Computed values

formula, case, functional, remark, result
the reaction CH3NH2* → CH3NH* + H* on Cu(111), -, optB88-vdW//rev-vdW-DF2, not checked against measurements, "reaction energy relative to isolated adsorbed species, without coadsorbate interactions 0.65 eV"
amorphous hydrogenated silicon-rich nitride (SiN:H) with 13 atomic percent hydrogen (simulation cell Si52N56H16), "reaction Si-Si + HF → Si-F + H-Si of one molecule with one Si-Si bond, lowest found in a search over such bonds", r2SCAN+rVV10, this method missed its lab check on reaction energies; the glass is a bond-switching model, "ΔE_rxn (vs. free molecule + empty glass, negative = favourable) -1.79 eV"
RuAl(110) with 1.0 F per nm² on its terrace, "etch step *AlF + *F → AlF2(g) (the Al is an adatom, and takes F from the terrace), 1.00 nm² cell", r2SCAN+rVV10, not checked against measurements; r2SCAN+rVV10's magnetism here may be an artefact; the open-shell product is less sure, energy of reaction with the products at infinite separation 3.07 eV; desorption energy of the product molecule 3.41 eV
the reaction SiH3F* → SiH2F* + H* on Si-terminated IrSi(011) (axes b < a < c), -, RPBE//rev-vdW-DF2, not checked against measurements, "reaction energy relative to isolated adsorbed species, without coadsorbate interactions -1.41 eV"
otherwise H-covered Si(001)-2×1, "reaction Cl* + H* → HCl(g) (recombinative desorption) at the two atoms of one dimer (Si-Cl and C-H), 2.36 nm² cell", r2SCAN+rVV10, not checked against measurements, "overall reaction energy, products separated 3.21 eV; reaction energy to the adsorbed products, before desorption 2.82 eV; desorption energy E_des (gaseous product) 0.40 eV"
elementary step CH3C(CH2)N* → CH3C(CH)N* + H* on Si-terminated MoSi2(10-11) (hexagonal phase), -, optB88-vdW//rev-vdW-DF2, not checked against measurements, "reaction energy relative to isolated adsorbed species, without coadsorbate interactions -0.22 eV"
"Si(110), with one F on each top Si atom", "etch step (*Si)SiF3 → *SiF + SiF2(g) (SiF2 leaving; once the site has reacted with 2 F2), 1.25 nm² cell", HSE06-D3(BJ)//r2SCAN+rVV10 with a ωB97M-V cluster correction, not checked against measurements; may include the relief of strain in an etched pit, "reaction energy (to the adsorbed products, before desorption) 0.69 eV"
surface dissociation step AlFI3* + * → AlI3* + F* on Al/Ir-terminated IrAl(110), -, optB88-vdW//rev-vdW-DF2, this method puts whole depositions too far uphill; a bond is so stretched that an adsorbate may be little more than its pieces, "reaction energy relative to isolated adsorbed species, without coadsorbate interactions 0.76 eV"
dissociation of adsorbed CHOH into adsorbed CH and OH on Si-terminated C49 TiSi2(021) (lattice parameters a < c < b), -, rev-vdW-DF2, not checked against measurements, "reaction energy relative to isolated adsorbed species, without coadsorbate interactions -2.17 eV"
dissociation of adsorbed cyclo[CCH2CH2CCHCH2CH2CH] into cyclo[CCCH2CH2CCHCH2CH2]* and H* on Ir(211), -, optB88-vdW//rev-vdW-DF2, not checked against measurements, "reaction energy relative to isolated adsorbed species, without coadsorbate interactions -0.81 eV"
amorphous MoO3 with 4.1 × 10¹⁴ OH/cm² (model of Mo native oxide), "reaction O-H* + HfCl4 → O-HfCl3* + HCl at a full inhibitor layer of butylphosphonic acid (bound by BuPO3H2 + OH* → PC4H10O3* + H2O; 3.4 per nm²), less one molecule per cell,, 1.46 nm² cell", r2SCAN+rVV10, not checked against measurements; a structure isn't fully relaxed; one patch of a glass that a learned potential made; the reference layer relaxed to a lower form, reaction energy from the separated reactants to the separated products -1.19 eV
methyl-functionalized amorphous SiO2 (model of SiOCH) with 2.8 Si-CH3/nm² and 1.4 OH/nm², "reaction [C4H10O3P]* + Ru(tmm)(CO)3 → [C4H10O3P]Ru(tmm)(CO)2* + CO (Ru(tmm)(CO)3 = tricarbonyl(trimethylenemethane)ruthenium) at a full inhibitor layer of butylphosphonic acid (bound by BuPO3H2 + OH* → PC4H10O3* + H2O; 0.7 per nm²), 1.45 nm² cell", r2SCAN+rVV10, not checked against measurements; one patch of a glass that a learned potential made; the slab may have a lower form, reaction energy from the separated reactants to the adsorbed products 1.05 eV; reaction energy from the separated reactants to the separated products 1.11 eV
bare ruthenium(0001), "reaction OctSH → C8H17S* + H* (by C-H scission; OctSH = 1-octanethiol), 1.57 nm² cell", r2SCAN+rVV10, not checked against measurements, "ΔE_rxn (separated reactants → adsorbed products, surface annealed) -2.89 eV"
the reaction CHCO* → CHC* + O* on Rh(111), -, RPBE//rev-vdW-DF2, not checked against measurements, "reaction energy relative to isolated adsorbed species, without coadsorbate interactions 0.56 eV"
H-terminated Si(001)-(2×1) except at the reaction site, "reaction BCl3(g) → BCl2* + Cl* (dissociative adsorption; BCl2 goes to the Ge atom and Cl to the Si atom) at neighbouring atoms of two dimers in one row (bare Si and bare Ge), 2.36 nm² cell", rev-vdW-DF2//r2SCAN+rVV10, not checked against measurements, "reaction energy ΔE, separated reactants → product -2.22 eV"
bare molybdenum(110), "reaction Mo(cht)(CO)3 → Mo(cht)(CO)2* + CO* (Mo(cht)(CO)3 = tricarbonyl(cycloheptatriene)molybdenum) at a full inhibitor layer of aniline (bound by aniline → C6H6N* + ½ H2; 2.6 per nm²), 1.54 nm² cell", optB88-vdW//r2SCAN+rVV10, not checked against measurements, reaction energy from the separated reactants to the adsorbed products -0.24 eV
elementary step CH2C(CH)O* + O* → CH2C(C)O* + OH* on Pt(111), -, optB88-vdW//rev-vdW-DF2, not checked against measurements, "reaction energy relative to isolated adsorbed species, without coadsorbate interactions 0.02 eV"
hydrogenated amorphous silicon carbon nitride (SiCN:H) with 39 at.% H (model composition Si36N22C28H54), "reaction Si-C + HF → Si-F + H-C of one molecule with one Si-C bond, at one 1.85 Å bond picked as typical, with the attacked Si bonded to 1 H, 1 N and 2 C, and the leaving C to 1 H and 3 Si at angles of 106°, 110° and 116° to the bond", rev-vdW-DF2 on r2SCAN+rVV10 geometries, the same calculation in r2SCAN+rVV10 missed its lab check on reaction energies; the glass is a bond-switching model, "ΔE_rxn (vs. free molecule + empty glass, negative = favourable) 0.25 eV"
W(CH3)2(a) → W(CH3)(a) + CH3(a) on the tungsten (110) surface, -, rev-vdW-DF2, this method puts whole depositions too far uphill, "reaction energy relative to isolated adsorbed species, without coadsorbate interactions 0.28 eV"
amorphous SiO2 with one OH group to six Si (modelled as Si36O75H6), "reaction Si-O + HCl → Si-Cl + H-O of one molecule with one Si-O bond, at one 1.64 Å bond picked as typical, with the attacked Si bonded to 4 O, and the leaving O to 2 Si at an angle of 132° to the bond", r2SCAN+rVV10, this method missed its lab check on reaction energies; the glass is a bond-switching model; includes a lasting rearrangement of the glass, "ΔE_rxn (vs. free molecule + empty glass, negative = favourable) 0.50 eV"
decomposition of adsorbed MoO2(HCl)(NH2) to adsorbed MoO2(NH2) and HCl over the Mo/N-terminated (001) surface of β-Mo2N, -, optB88-vdW//rev-vdW-DF2, this method puts whole depositions too far uphill; a bond is so stretched that an adsorbate may be little more than its pieces, "reaction energy relative to isolated adsorbed species, without coadsorbate interactions -0.14 eV"
reaction Al(iPr-amd)Cl2* → Al(iPr-amd)Cl* + Cl* on Al/Ni-terminated NiAl(110), "iPr-amd: N,N'-diisopropylacetamidinate", RPBE//rev-vdW-DF2, this method puts whole depositions too far uphill, "reaction energy relative to isolated adsorbed species, without coadsorbate interactions -0.34 eV"
reaction Co(CH2CHCH2)* → Co* + CH2CHCH2* on Si-terminated CoSi2(111) precovered with 16.1 Si per nm², 1.12 nm² cell, r2SCAN+rVV10//rev-vdW-DF2, this method puts whole depositions too far uphill, "reaction energy relative to isolated adsorbed species, without coadsorbate interactions 0.24 eV"
amorphous Ta2O5 film surface with an areal OH density of 4.7/nm², "reaction SiMe2(NMe2)2 → SiC6H18N2(H)* (in which the surface's O-H bond parts, with what it took from the surface in brackets; SiMe2(NMe2)2 = bis(dimethylamino)dimethylsilane), 1.27 nm² cell", ωB97M-V//r2SCAN+rVV10, not checked against measurements; one patch of a glass that a learned potential made; the slab has a lower form, reaction energy from the separated reactants to the adsorbed products -1.63 eV